compound, symmetry, method, magnetic moment [μB/atom]
tetragonal ordered Cd0.25Zn0.75S, I-42m, DFT (r2SCAN), 0.00
trigonal Zr6CO2, P-31m, r2SCAN+rVV10, 0.00
cubic LiIn, Fd-3m, DFT (r2SCAN), 0.00
rhombohedral Sb8Te3, R-3m, vdW-DF3-opt2, 0.00
alpha-thorium dicarbide, C2/c, r2SCAN+rVV10, 0.00
Cu2InSe2S, P-3m1, hybrid DFT (HSE06), 0.00
triclinic Y16C7BiS8, P-1, hybrid DFT (HSE06), 0.00
monoclinic TlAgCdTe3, Cm, r2SCAN+rVV10, 0.00
orthorhombic Ti4CN2, Cmcm, r2SCAN+rVV10, 0.00
alpha-Ga2O3, R-3c, r2SCAN+rVV10, 0.00
orthorhombic ZrSnTe4, Cmc2_1, vdW-DF3-opt2, 0.00
monoclinic Rb3InO3, P2_1/c, DFT (r2SCAN), 0.00
monoclinic Ag16Cd8ZrSi7S32, Cm, r2SCANh, 0.00
triclinic Ca7Mn(O2)8, P1, r2SCAN0, 0.00
hexagonal lanthanum oxysulfide, P-3m1, hybrid DFT (HSE06), 0.00
rhombohedral K2SrNb6Cl18, R-3, hybrid DFT (HSE06), 0.00
trigonal Ca7MgTi8Te8O48, P312, r2SCANh, 0.00
rhombohedral Rb2TiTe3O12, R-3m, DFT (r2SCAN), 0.00
orthorhombic Cs2TeSe2, Cmc2_1, r2SCAN+rVV10, 0.00
BaSr2Br6, P-31m, r2SCAN+rVV10, 0.00
orthorhombic Hg2SiO4, Fddd, r2SCAN+D4, 0.00
cubic Pt2In2O7, Fd-3m, hybrid DFT (HSE06), 0.00
triclinic Ba12FeRu3O28, P1, DFT (r2SCAN), 0.14
LaTiSb3, Pbcm, r2SCAN+rVV10, 0.00